DFT results

## Sn2TeSeO10 [C2]
r²SCAN-L results
electron effective mass m*: 0.45 m0

## Sr4Li3AgTe4F4 [I-42m]
vdW-DF-cx results
remark: doubtful: it includes the strain energy of another functional's geometry
E_f: -2.36 eV atom⁻¹

## Al2Ga2Mg [I4/mmm], (100)-oriented surface, 8.2 Å film
PBEsol results
work function Φ: 4.37 eV

## chalcopyrite InAgSe2, (110)-oriented surface, 6.4 Å film
PBEsol results
electron affinity (EA): 4.40 eV

## InAl4As2Sb3 [Cm]
PET-MAD-S 1.6+D3(BJ) (machine-learned potential) results
ΘD (elastic): 284.6 K

## CoBa2N2 [C2/m], (010)-oriented surface, 11.2 Å film
r2SCAN results
E_surf: 0.49 J m-2

## BiY4Te3 [I4/mmm], neutral Bi_Te center (site 1 of 2), 40-atom cell, from the pure elements
LDA results
remark: doubtful: it includes the strain energy of another functional's geometry
ΔEf: 0.61 eV

## Mg3Zn3Se4Te2 [P3m1]
HSE06 results
computed widest DOS gap near the Fermi level EF: 1.933 eV
computed electronic gap between occupied and empty levels: 1.933 eV

## CuCo2Te4 [I41/amd], Br substituting for Te, 1 in 16
PBEsol results
DOS within ~0.4 eV of EF: 0.454 states/eV per atom

## Y2Ru3RhSi4 [P-4m2], neutral Si interstitial, 30-atom cell, from the pure elements
PET-MAD-S 1.6 (machine-learned potential) results
ΔEf: 2.31 eV

## SnCaF6 [Fm-3m], (001)-oriented surface, 12.7 Å film
WC results
electron affinity (EA): 4.12 eV

## Sn3P4 [R-3m], (11-20)-oriented surface, 6.1 Å film
PBEsol results
work function Φ: 4.41 eV

## Nb2ZrHfSi2 [I4mm]
r2SCAN results
a-axis length: 3.820 angstrom
unit cell dimension c: 14.72 angstrom
density ρ: 7.913 g/cm3
mean nearest-neighbour distance: 2.738 angstrom
minimum nearest-neighbour distance: 2.701 angstrom

## ZnNaAsO4 [I-4], (100)-oriented surface, 12.8 Å film
HSE06 results
electron affinity (EA): 3.72 eV

## MgCs4P2 [R-3m]
WC results
mean atomic volume: 42.6 Å³/atom

## AuLa3S6 [P-1], (110)-oriented surface, 7.1 Å film
PBEsol results
E_surf: 0.57 J m-2

## BaZrAs2O8 [P-3], Sn substituting for As, 1 in 6
HSE06 results
remark: doubtful: it includes the strain energy of another functional's geometry
substitutional energy: 2.35 eV

## CrIr2Rh [I-4m2]
MACE-MPA-0 (machine-learned potential) results
bulk modulus B0: 304 GPa

## AlCu2Pt [I-4m2]
SevenNet-l3i5 (machine-learned potential) results
bulk modulus B0: 159 GPa

## Ga3Co2V [P4/mmm], Hg_Ga center (13-fold site), 1 in 12
PBEsol results
substitutional energy: 1.34 eV

## Pd9Nb2Y [P4/mmm], neutral v_Nb center, 24-atom cell, from the pure elements
r2SCAN results
ΔEf: 0.80 eV

## CuCa4Se5 [Immm]
r2SCAN results
E_f: -1.76 eV atom⁻¹

## Mo2Zr2C3 [R3m]
HSE06 results
remark: doubtful: it includes the strain energy of another functional's geometry
E_f: -0.39 eV atom⁻¹

## Ta6WC7 [C2/m]
SevenNet-0 (machine-learned potential) results
polycrystalline shear modulus in the Voigt-Reuss-Hill approximation: 107.9 GPa
VRH Young's modulus: 291.1 GPa
Poisson's ratio (Voigt–Reuss–Hill average): 0.349
longitudinal wave velocity of the polycrystalline aggregate: 5.683 km s⁻¹
polycrystalline transverse sound velocity: 2.737 km s⁻¹
ΘD (elastic): 410.1 K

## CuLaO3 [Ama2], (010)-oriented surface, 6.3 Å film
HSE06 results
E_surf: 0.98 J m-2

## V2WRh [P4/mmm]
r2SCAN results
mean atomic volume: 14.0 Å³/atom

## Mg2SeTe [R-3m], (11-20)-oriented surface, 8.0 Å film
PBEsol+D4 results
electron affinity (EA): 3.86 eV

## Ce2N2Se [P-3m1], (11-20)-oriented surface, 7.8 Å film
PBEsol results
E_surf: 1.06 J m-2

## MoW2Ta [P4mm]
r2SCAN results
mean atomic volume: 16.3 Å³/atom

## AlCo2YC [Cmcm], Cu_Co center, 1 in 12
r2SCAN results
a-axis length: 3.801 angstrom
lattice constant b: 10.59 angstrom
unit cell dimension c: 6.795 angstrom
mean nearest-neighbor distance dNN of the dopant site: 1.895 angstrom
change in average atomic volume: 0.587 %

## Sr2BaO [Fd-3m]
r2SCAN results
a-axis length: 11.14 angstrom

## ZnHgMgTe3 [Cm], (010)-oriented surface, 8.9 Å film
PBEsol+D3 results
computed lowest direct bandgap: 1.531 eV